TlCaSbBr₃Cl₃ (P1) by ωB97X (remark: doubtful: it includes the strain energy of another functional's geometry) => energy of mixing from CaTlSbCl6 and CaTlSbBr6 in the P312 structure -1.484 meV/atom
TlCaSbBr₂Cl₄ (C2) by DFT-HSE06 (remark: doubtful: it includes the strain energy of another functional's geometry) => energy of mixing from CaTlSbCl6 and CaTlSbBr6 in the P312 structure 0.144 meV/atom